{"compound": "La2Co2O3Se2", "space_group": "I4/mmm", "system": "(100)-oriented surface, 6.0 Å slab", "method": "DFT-LDA", "remark": "not the ground state", "density of states within about 0.2 eV of the Fermi level [states/eV per atom]": 0.617, "spin polarisation near the Fermi level [%]": -60.64, "largest spin moment on one atom [μB]": 1.764}
{"compound": "CrAsSe4", "space_group": "P2/m", "method": "DFT-LDA", "density of states within about 0.2 eV of the Fermi level [states/eV per atom]": 0.496, "spin polarisation near the Fermi level [%]": 17.22, "largest spin moment on one atom [μB]": 2.205}
{"compound": "MoFeP", "space_group": "Pnma", "system": "(100)-oriented surface, 11.7 Å slab", "method": "DFT-LDA", "remark": "doubtful", "density of states within about 0.2 eV of the Fermi level [states/eV per atom]": 0.961}
{"compound": "ZrSnSe4", "space_group": "C2/m", "system": "isolated sheet, 2 ML", "method": "PBE+D3(BJ)", "density of states within about 0.2 eV of the Fermi level [states/eV per atom]": 0.227}
{"compound": "NbNiSi", "space_group": "F-43m", "method": "GGA-PBE", "density of states within about 0.2 eV of the Fermi level [states/eV per atom]": 0.890, "mean Fermi velocity [10⁵ m/s]": 3.278}
{"compound": "NbP (niobium phosphide)", "space_group": "P-6m2", "system": "(11-20)-oriented surface, 6.6 Å slab", "method": "MS2", "density of states within about 0.2 eV of the Fermi level [states/eV per atom]": 0.622}
{"compound": "Ag3Al", "space_group": "Pmmn", "system": "(100)-oriented surface, 6.9 Å slab", "method": "r2SCAN meta-GGA", "remark": "doubtful", "density of states within about 0.2 eV of the Fermi level [states/eV per atom]": 0.455}
{"compound": "ZnAl2", "space_group": "P-3m1", "system": "(10-10)-oriented surface, 14.5 Å slab", "method": "GGA-PBE", "density of states within about 0.2 eV of the Fermi level [states/eV per atom]": 0.343}
{"compound": "rock-salt ScBi", "space_group": "Fm-3m", "system": "(001) surface, 14.9 Å film", "method": "GGA-PBE", "density of states within about 0.2 eV of the Fermi level [states/eV per atom]": 0.176}
{"compound": "Fe2RuPb", "space_group": "Fm-3m", "system": "(110)-oriented surface, 4.3 Å slab", "method": "GGA-PBEsol", "remark": "doubtful", "density of states within about 0.2 eV of the Fermi level [states/eV per atom]": 0.991}
{"compound": "ThPd", "space_group": "Pnma", "method": "GGA-PBEsol", "density of states within about 0.2 eV of the Fermi level [states/eV per atom]": 0.864, "shear modulus (Hill average) [GPa]": 21.22, "Young's modulus (Hill average) [GPa]": 59.88, "Poisson's ratio (Hill average)": 0.411, "longitudinal speed of sound in a polycrystal [km/s]": 3.434, "transverse speed of sound in a polycrystal [km/s]": 1.333}
{"compound": "Bi2InSbTe6", "space_group": "Cm", "method": "PBE+D3(BJ)", "remark": "doubtful", "density of states within about 0.2 eV of the Fermi level [states/eV per atom]": 0.062}
{"compound": "ordered Hf0.5Ti0.5N", "space_group": "P4/mmm", "method": "GGA-PBEsol", "density of states within about 0.2 eV of the Fermi level [states/eV per atom]": 0.392, "mean Fermi velocity [10⁵ m/s]": 7.679}
{"compound": "IrPtGeSi", "space_group": "Pmc21", "method": "DFT-LDA", "density of states within about 0.2 eV of the Fermi level [states/eV per atom]": 0.152}
{"compound": "NiAs-type titanium(II) sulfide", "system": "(10-10)-oriented surface, 11.1 Å slab", "method": "GGA-PBEsol", "density of states within about 0.2 eV of the Fermi level [states/eV per atom]": 0.830}
{"compound": "3R-tantalum(IV) sulfide", "system": "isolated sheet, 2 ML", "method": "WC", "density of states within about 0.2 eV of the Fermi level [states/eV per atom]": 0.736}